First-principles data

Calculations on MnFePtCo5 in Pmmm, no. 47 with LAK yield a magnetization M of 2.02 μB/atom.

With DFT (PBE), we obtain for GaAlNP in R3m (at 2.5 GPa) a change in cell volume of -2.354 %.

Calculations on Mo2IrCo in P3m1, no. 156 ((0001)-plane biaxial strain: +1%, cell clamped out of plane) with PET-OMat-S (machine-learned potential) yield an energy relative to the unstrained structure of 4.852 meV/atom and a mean in-plane stress σ_∥ (positive = tensile) of 5.406 GPa.

With r2SCAN meta-GGA, we obtain for Hg2SSe in P3m1 (on the lattice of Cd2SSe) an average nearest-neighbor distance of 2.576 Å and an average distance from the Hg site to its 4 nearest neighbors of 2.604 Å.